Simulation summary

hybrid DFT (HSE06) predicts that ordered CuTe₀.₇₅Se₀.₂₅ (space group Pmm2) has a calculated energy gap of 0.00 eV.
DFT (r2SCAN) gives FeGa (space group R3̄m) a calculated energy gap of 0.00 eV.
hybrid DFT (HSE06) gives TlGaSe₂ (thallium gallium diselenide) (space group I4/mcm) a calculated energy gap of 0.93 eV. In experiments on TlGaSe2 (C2/c), the band gap is 1.93 eV.
DFT (r2SCAN) gives Hf5ZrN6 (space group P-3m1) a calculated energy gap of 0.00 eV.
hybrid DFT (HSE06) predicts that Hf3IrN (space group Cmcm) has a calculated energy gap of 0.00 eV.
hybrid DFT (HSE06) predicts that Hg₂BeTe₃ (space group Cmc2₁) has a calculated energy gap of 1.22 eV.
hybrid DFT (HSE06) gives MnZr₂₄W₇N₄₈ (space group Cm) a calculated energy gap of 1.37 eV.
DFT (r2SCAN) gives Zr₂Pd₃Cd (space group P4mm) a calculated energy gap of 0.00 eV.